DFT results

Calculations on monoclinic BeB$_{12}$N$_2$ (space group C2/c, No. 15) with DD-r2SCANH yield a computed band-gap energy of 3.64 eV.
Calculations on P63/mmc Ti(0001) on 4H SiC(0001)B, fit 4 with r2SCAN+rVV10 with HSE06 band edges (remark: this method failed a lab check: a barrier's change between two metals on one substrate) yield an E$_c$ − E$_F$ at the interface of 1.05 eV and an E$_F$ − E$_v$ at the interface of 2.09 eV.
Calculations on Ir (100) [Fm-3m]/TaSb$_2$ (001) [C2/m], fit 4 with r2SCAN+rVV10 yield a work of separation (WoS) of 4.90 J/m², a shortest distance across the interface of 2.46 Å and a contact potential difference (CPD) of 1.97 eV.
With r2SCAN+rVV10 with HSE06 band edges, we obtain for single-layer GeSe supported on Ca$_2$N (remark: the sheet didn't stay whole; this method failed a lab check: a barrier's change between two contacts, against spectra) an E$_c$ − E$_F$ at the interface of 0.799 eV and an E$_F$ − E$_v$ at the interface of 1.07 eV.
Calculations on LuS (100) [Fm-3m]/La$_2$O$_2$Te (102) [I4/mmm] with r2SCAN+rVV10 (remark: this method failed a lab check: work of separation) yield a work of separation (WoS) of 0.662 J/m².
Calculations on the HgF$_2$ (100) [Fm-3m]/InVO$_4$ (011) [Cmcm] heterointerface with r2SCAN+rVV10 with HSE06 band edges yield a ΔE$_v$ (HgF$_2$ relative to InVO$_4$) of -0.492 eV and a ΔE$_c$ (HgF$_2$ relative to InVO$_4$) of -2.66 eV.
With r2SCAN+rVV10 with HSE06 band edges, we obtain for TaN (10-11) [P-62m] on a HfO$_2$ (110) [Fm-3m] substrate (remark: this method failed a lab check: a barrier's change between two metals on one substrate) an E$_c$ − E$_F$ at the interface of 1.55 eV and an E$_F$ − E$_v$ at the interface of 3.88 eV.
Calculations on the CaO (100) [Fm-3m]/Na$_2$HgO$_2$ (001) [I4/mmm] heterointerface with r2SCAN+rVV10 with HSE06 band edges yield a ΔE$_v$ (CaO relative to Na$_2$HgO$_2$) of 0.698 eV and a ΔE$_c$ (CaO relative to Na$_2$HgO$_2$) of 3.22 eV.
With r2SCAN+rVV10 with HSE06 band edges, we obtain for the YOF (0001) [R-3m]/ZrSe$_2$ (0001) [P-3m1] heterointerface a ΔE$_v$ (YOF relative to ZrSe$_2$) of -1.25 eV and a ΔE$_c$ (YOF relative to ZrSe$_2$) of 4.56 eV.
Calculations on orthorhombic Sc$_4$Bi$_3$Te (space group Cmmm, No. 65) with DFT-r2SCAN yield a work of adhesion to MgO(001) (r2SCAN) of 0.37 J/m² and a wetting ratio on MgO(001) (r2SCAN) of 0.38.
Calculations on Al (110) [Fm-3m]/YbSi$_2$ (10-11) [P6/mmm] with r2SCAN+rVV10 yield a work of separation (WoS) of 1.49 J/m² and a shortest distance across the interface of 2.47 Å.
With r2SCAN+rVV10 with HSE06 band edges, we obtain for SnSe$_2$/PtSe$_2$ bilayer a ΔE$_c$ (SnSe$_2$ relative to PtSe$_2$) of -0.967 eV.
Calculations on orthorhombic DyNi₄Si (space group #65) with DFT-r2SCAN yield a mass per unit volume of 8.91 g/cc, a decomposition energy (negative if stable) of -58 meV/atom and a density of states at the Fermi level of 0.58 per eV per atom.
Calculations on Mg (10-10) [P6$_3$/mmc]/W$_2$C (010) [Pbcn] with r2SCAN+rVV10 yield a work of separation (WoS) of 3.24 J/m² and a shortest distance across the interface of 2.09 Å.
Calculations on the MgTe (11-20) [P6$_3$mc]/TlCl (100) [Pm-3m] heterointerface with r2SCAN+rVV10 with HSE06 band edges yield a ΔE$_v$ (MgTe relative to TlCl) of 0.562 eV and a ΔE$_c$ (MgTe relative to TlCl) of 1.41 eV.
Calculations on the KCl (100) [Fm-3m]/CsPbCl$_3$ (100) [Pm-3m] heterointerface with r2SCAN+rVV10 with HSE06 band edges yield a ΔE$_v$ (KCl relative to CsPbCl$_3$) of -2.58 eV and a ΔE$_c$ (KCl relative to CsPbCl$_3$) of 2.46 eV.
With DFT-r2SCAN, we obtain for tetragonal MnFe$_4$CoRh$_2$ (space group P4/nmm, No. 129) a computed band-gap energy of 0.00 eV.
Calculations on BiGaGe7O18 (space group P-1) with DFT-r2SCAN yield a magnetic moment of 0.00 μB/atom.
With r2SCAN+rVV10, we obtain for W (110)/rock salt-structured ZrN (001) an interfacial cleavage energy of 3.39 J/m², a work of adhesion (capped at twice the metal surface energy) of 3.39 J/m², an angle of contact of 97.7 deg and an interfacial distance of 2.36 Å.
With r2SCAN+rVV10 with HSE06 band edges, we obtain for the LiF (100) [Fm-3m]/Bi$_{12}$SiO$_{20}$ (100) [I23] heterointerface, fit 2 a ΔE$_v$ (LiF relative to Bi$_{12}$SiO$_{20}$) of -2.80 eV and a ΔE$_c$ (LiF relative to Bi$_{12}$SiO$_{20}$) of 5.68 eV.
With r2SCAN+rVV10, we obtain for GaP (110) [F-43m]/GdTaO$_4$ (001) [P2/c] a work of separation (WoS) of 0.768 J/m², a shortest distance across the interface of 1.92 Å and an interfacial dipole energy of 0.757 eV.
With r2SCAN+rVV10 with HSE06 band edges, we obtain for the BeO (11-20) [P6$_3$mc]/CuPN$_2$ (101) [I-42d] heterointerface a ΔE$_v$ (BeO relative to CuPN$_2$) of -2.02 eV and a ΔE$_c$ (BeO relative to CuPN$_2$) of 4.29 eV.
Calculations on ZnF$_2$ (110) [P4$_2$/mnm]/CuI (110) [F-43m] with r2SCAN+rVV10 yield a work of separation (WoS) of 0.217 J/m², a shortest distance across the interface of 2.44 Å and an interfacial dipole energy of 0.195 eV.
With r2SCAN+rVV10, we obtain for ZnS (10-10) [P6$_3$mc] [4H polytype]/BaZnOS (010) [Cmcm] a work of separation (WoS) of 0.604 J/m², a shortest distance across the interface of 2.37 Å and an interfacial dipole energy of 0.908 eV.
Calculations on GaN with an a-BeO overlayer with r2SCAN with hybrid band edges (remark: a learned potential made the glass) yield a ΔE$_v$ (GaN relative to BeO) of 2.05 eV.
Calculations on BaS (100) [Fm-3m]/PbSe (100) [Fm-3m] with r2SCAN+rVV10 yield a work of separation (WoS) of 0.797 J/m², a shortest distance across the interface of 3.14 Å and an interfacial dipole energy of -1.41 eV.
Calculations on the BN (0001) [P6$_3$/mmc]/AlF$_3$ (0001) [R-3c] heterointerface, fit 2 with r2SCAN+rVV10 with HSE06 band edges yield a ΔE$_v$ (BN relative to AlF$_3$) of 8.33 eV and a ΔE$_c$ (BN relative to AlF$_3$) of 3.10 eV.
With r2SCAN+rVV10 with HSE06 band edges, we obtain for the AlF$_3$ (01-12) [R-3c]/HfO$_2$ (100) [P4$_2$/nmc] heterointerface a ΔE$_v$ (AlF$_3$ relative to HfO$_2$) of -7.02 eV and a ΔE$_c$ (AlF$_3$ relative to HfO$_2$) of -2.58 eV.
With r2SCAN+rVV10, we obtain for Ag (110) [Fm-3m]/BaMgF$_4$ (010) [Cmc2$_1$] (remark: this method failed a lab check: work of separation) a work of separation (WoS) of 0.506 J/m².
Calculations on ZnFe$_2$O$_4$ (100) [Fd-3m]/CrN (100) [Fm-3m] with r2SCAN+rVV10 yield a work of separation (WoS) of 2.29 J/m², a shortest distance across the interface of 1.87 Å and an interfacial dipole energy of 1.89 eV.
Calculations on Y4RuAs3 (space group Pm-3m) with DFT-r2SCAN yield a magnetic moment of 0.12 μB/atom.
Calculations on KF (100) [Fm-3m]/RbLaO$_2$ (10-14) [R-3m] with r2SCAN+rVV10 yield a work of separation (WoS) of 0.764 J/m², a shortest distance across the interface of 2.63 Å and an interfacial dipole energy of -0.193 eV.